Simulation summary

Task: estimate the HSE06 + transition-state theory with r²SCAN prefactors result for hydrogen interstitial in melt-quenched amorphous InGaZnO4 (3 K/ps) (remark: a learned potential made the glass; the activation energy is too high, to judge by measurements).
Answer: standard deviation across samples of the Arrhenius activation energy of defect diffusion, charge state +1, 100 to 400 °C 0.20 eV

Q: What does HSE06 + transition-state theory with r²SCAN prefactors give for H at an interstitial site in amorphous In-Ga-Zn oxide (In:Ga:Zn = 5:1:6 at. ratio) (remark: a learned potential made the glass; the activation energy is too high, to judge by measurements)?
A: The standard deviation across samples of the Arrhenius activation energy of defect diffusion, charge state +1, 100 to 400 °C is 0.12 eV.

Q: What does HSE06 + transition-state theory with r²SCAN prefactors give for H interstitial in amorphous In-Zn-O (In:Zn = 1:2) (remark: a learned potential made the glass; the activation energy is too high, to judge by measurements)?
A: The standard deviation across samples of the Arrhenius activation energy of defect diffusion, charge state +1, 100 to 400 °C is 0.13 eV.

Task: estimate the HSE06 (relaxed in HSE06) + transition-state theory with r²SCAN prefactors result for H at an interstitial site in amorphous In-Ga-Zn oxide (In:Ga:Zn = 1:1:4 at. ratio) (remark: a learned potential made the glass; the activation energy is too high, to judge by measurements).
Answer: standard deviation across samples of the Arrhenius activation energy of defect diffusion, charge state +1, 100 to 400 °C 0.14 eV